DFT results

1. Zn3BeSe4 (I-42m, No. 121), negative charge carriers (e⁻): HSE06 + SOC Seebeck coefficient at 900 K and a carrier concentration of 1e+18 cm⁻³ -408 μV K⁻¹, Seebeck coefficient at 900 K and a carrier concentration of 1e+19 cm⁻³ -218 μV K⁻¹, Seebeck coefficient at 900 K and a carrier concentration of 1e+20 cm⁻³ -80 μV K⁻¹
2. stannite-type Cu2ZnGeTe4, negative charge carriers (e⁻): HSE06 + SOC Seebeck coefficient at 900 K and a carrier concentration of 1e+18 cm⁻³ -59 μV K⁻¹, Seebeck coefficient at 900 K and a carrier concentration of 1e+19 cm⁻³ -142 μV K⁻¹, Seebeck coefficient at 900 K and a carrier concentration of 1e+20 cm⁻³ -147 μV K⁻¹
3. SnBrCl (Pnma, No. 62), negative charge carriers (e⁻): r2SCAN + SOC Seebeck coefficient at 900 K and a carrier concentration of 1e+18 cm⁻³ -672 μV K⁻¹, Seebeck coefficient at 900 K and a carrier concentration of 1e+19 cm⁻³ -474 μV K⁻¹, Seebeck coefficient at 900 K and a carrier concentration of 1e+20 cm⁻³ -277 μV K⁻¹, Seebeck coefficient at 900 K and a carrier concentration of 1e+21 cm⁻³ -99 μV K⁻¹
4. Ca2Ga2GeO7 (P21, No. 4), hole transport: HSE06 + SOC (remark: The holes are so heavy that they may hop rather than move in bands, which the calculation assumes) Seebeck coefficient at 900 K and a carrier concentration of 1e+18 cm⁻³ 831 μV K⁻¹, Seebeck coefficient at 900 K and a carrier concentration of 1e+19 cm⁻³ 633 μV K⁻¹, Seebeck coefficient at 900 K and a carrier concentration of 1e+20 cm⁻³ 434 μV K⁻¹, Seebeck coefficient at 900 K and a carrier concentration of 1e+21 cm⁻³ 239 μV K⁻¹
5. Ba2ZnSi2O7 (C2/c), electrons: HSE06 + SOC Seebeck coefficient at 900 K and a carrier concentration of 1e+18 cm⁻³ -527 μV K⁻¹, Seebeck coefficient at 900 K and a carrier concentration of 1e+19 cm⁻³ -330 μV K⁻¹, Seebeck coefficient at 900 K and a carrier concentration of 1e+20 cm⁻³ -150 μV K⁻¹
6. SrPtSi (P213, No. 198), negative charge carriers (e⁻): HSE06 + SOC Seebeck coefficient at 900 K and a carrier concentration of 1e+18 cm⁻³ 20 μV K⁻¹, Seebeck coefficient at 900 K and a carrier concentration of 1e+19 cm⁻³ 20 μV K⁻¹, Seebeck coefficient at 900 K and a carrier concentration of 1e+20 cm⁻³ 19 μV K⁻¹, Seebeck coefficient at 900 K and a carrier concentration of 1e+21 cm⁻³ 18 μV K⁻¹
7. Zn3Al2Se6 (R3, No. 146), hole transport: HSE06 + SOC Seebeck coefficient at 900 K and a carrier concentration of 1e+18 cm⁻³ 702 μV K⁻¹, Seebeck coefficient at 900 K and a carrier concentration of 1e+19 cm⁻³ 504 μV K⁻¹, Seebeck coefficient at 900 K and a carrier concentration of 1e+20 cm⁻³ 309 μV K⁻¹, Seebeck coefficient at 900 K and a carrier concentration of 1e+21 cm⁻³ 134 μV K⁻¹
8. Y4Te3Se4 (C2/m, No. 12), hole transport: HSE06 + SOC Seebeck coefficient at 900 K and a carrier concentration of 1e+18 cm⁻³ 735 μV K⁻¹, Seebeck coefficient at 900 K and a carrier concentration of 1e+19 cm⁻³ 537 μV K⁻¹, Seebeck coefficient at 900 K and a carrier concentration of 1e+20 cm⁻³ 339 μV K⁻¹, Seebeck coefficient at 900 K and a carrier concentration of 1e+21 cm⁻³ 145 μV K⁻¹
9. fergusonite SmNbO4, negative charge carriers (e⁻): HSE06 Seebeck coefficient at 900 K and a carrier concentration of 1e+18 cm⁻³ -781 μV K⁻¹, Seebeck coefficient at 900 K and a carrier concentration of 1e+19 cm⁻³ -583 μV K⁻¹, Seebeck coefficient at 900 K and a carrier concentration of 1e+20 cm⁻³ -386 μV K⁻¹, Seebeck coefficient at 900 K and a carrier concentration of 1e+21 cm⁻³ -196 μV K⁻¹
10. Pb(OH)Cl (C2/m), electrons: r2SCAN + SOC Seebeck coefficient at 900 K and a carrier concentration of 1e+18 cm⁻³ -612 μV K⁻¹, Seebeck coefficient at 900 K and a carrier concentration of 1e+19 cm⁻³ -414 μV K⁻¹, Seebeck coefficient at 900 K and a carrier concentration of 1e+20 cm⁻³ -220 μV K⁻¹, Seebeck coefficient at 900 K and a carrier concentration of 1e+21 cm⁻³ -67 μV K⁻¹
11. ordered MgSe0.75S0.25 (Pm-3m, No. 221), hole transport: r2SCAN + SOC Seebeck coefficient at 900 K and a carrier concentration of 1e+18 cm⁻³ 751 μV K⁻¹, Seebeck coefficient at 900 K and a carrier concentration of 1e+19 cm⁻³ 553 μV K⁻¹, Seebeck coefficient at 900 K and a carrier concentration of 1e+20 cm⁻³ 357 μV K⁻¹, Seebeck coefficient at 900 K and a carrier concentration of 1e+21 cm⁻³ 183 μV K⁻¹
12. Cs2HfI6 (Fm-3m, No. 225), hole transport: r2SCAN + SOC Seebeck coefficient at 900 K and a carrier concentration of 1e+18 cm⁻³ 768 μV K⁻¹, Seebeck coefficient at 900 K and a carrier concentration of 1e+19 cm⁻³ 570 μV K⁻¹, Seebeck coefficient at 900 K and a carrier concentration of 1e+20 cm⁻³ 373 μV K⁻¹, Seebeck coefficient at 900 K and a carrier concentration of 1e+21 cm⁻³ 185 μV K⁻¹
13. Y2GeO5 (P21/c, No. 14), hole transport: r2SCAN + SOC Seebeck coefficient at 900 K and a carrier concentration of 1e+18 cm⁻³ 789 μV K⁻¹, Seebeck coefficient at 900 K and a carrier concentration of 1e+19 cm⁻³ 591 μV K⁻¹, Seebeck coefficient at 900 K and a carrier concentration of 1e+20 cm⁻³ 392 μV K⁻¹, Seebeck coefficient at 900 K and a carrier concentration of 1e+21 cm⁻³ 192 μV K⁻¹
14. AgHfF5 (Immm, No. 71), negative charge carriers (e⁻): r2SCAN + SOC Seebeck coefficient at 900 K and a carrier concentration of 1e+18 cm⁻³ -580 μV K⁻¹, Seebeck coefficient at 900 K and a carrier concentration of 1e+19 cm⁻³ -383 μV K⁻¹, Seebeck coefficient at 900 K and a carrier concentration of 1e+20 cm⁻³ -195 μV K⁻¹, Seebeck coefficient at 900 K and a carrier concentration of 1e+21 cm⁻³ -59 μV K⁻¹
15. ordered Hg0.75Cd0.25Se (Pmn21, No. 31), hole transport: r2SCAN + SOC (remark: The undoped crystal's own electrons and holes change the coefficient by 10 μV/K or more up to 10¹⁹ per cm³ at 300 K, up to 10²⁰ at 600 K and up to 10²⁰ at 900 K, and the second set's often at heavier doping and lower temperature too. Those values, of which some even have their sign reversed, hang on the gap, and on giving electrons and holes the same relaxation time. r2SCAN can close a real gap. HSE06 gives these bands a gap of 0.21 eV) Seebeck coefficient at 900 K and a carrier concentration of 1e+18 cm⁻³ -69 μV K⁻¹, Seebeck coefficient at 900 K and a carrier concentration of 1e+19 cm⁻³ -41 μV K⁻¹, Seebeck coefficient at 900 K and a carrier concentration of 1e+20 cm⁻³ 175 μV K⁻¹, Seebeck coefficient at 900 K and a carrier concentration of 1e+21 cm⁻³ 115 μV K⁻¹
16. ordered Ga0.25Al0.75As (P-43m, No. 215), hole transport: HSE06 + SOC Seebeck coefficient at 900 K and a carrier concentration of 1e+18 cm⁻³ 664 μV K⁻¹, Seebeck coefficient at 900 K and a carrier concentration of 1e+19 cm⁻³ 466 μV K⁻¹, Seebeck coefficient at 900 K and a carrier concentration of 1e+20 cm⁻³ 276 μV K⁻¹, Seebeck coefficient at 900 K and a carrier concentration of 1e+21 cm⁻³ 124 μV K⁻¹